First-principles data

r²SCAN gives LaAg2Al2 in P4/nmm an energy of formation of -0.38 eV per atom.